We ran LAK on r2SCAN geometries on CdSe:Br (wurtzite, P63mc) with Br_Se on 6.25% of the Se sublattice, 1.1×10²¹ cm⁻³ (regular array of uncharged dopant atoms, r2SCAN+rVV10-optimized cell of the undoped host, spin-orbit effects omitted) (remark: the same calculation in HSE06 missed its lab check) and found that its Fermi energy E_F above the valence-band maximum (VBM) is 2.778 eV, its shift of the absorption edge to higher energy is 1.390 eV, its optical m* for n-type carriers is 0.478 m_0 and its ħω_p is 1.78 eV.